AlSb (aluminium antimonide) (F-43m, no. 216), Sb substituting for Al at the Al core of a 30° Shockley partial, Burgers vector 1/6⟨112⟩, line along ⟨110⟩, glide plane (111), core structure: glide set, with its core atoms paired along the line, one defect per 17.5 Å of line by r²SCAN (remark: not checked against measurements; includes the potential of a charged line, which depends on the cell) → transition level above the bulk valence band (+2/+1, at the core) 0.64 eV
SiC (carborundum) (F-43m, no. 216), B substituting for Si at the Si core of a 30° Shockley partial, Burgers vector 1/6⟨112⟩, line along ⟨110⟩, glide plane (111), core structure: glide set, with its core atoms paired along the line, one defect per 12.3 Å of line by r²SCAN (remark: not checked against measurements) → transition level above the bulk valence band (+1/0, at the core) 1.45 eV, transition level above the bulk valence band (0/-1, at the core) 1.58 eV, transition level above the bulk valence band (+1/0, in the bulk) 0.01 eV, transition level above the bulk valence band (0/-1, in the bulk) 0.13 eV